vdW-DF2 predicts that tin(IV) dimethylamide adsorbed on the bare (111) surface of Pd (adsorbed as the whole molecule, 0.95 per square nanometre) (remark: partly dissociated, with a bond stretched by over 18%) has a shortest Sn(adsorbate)-Pd(surface) bond length of 2.82 Å.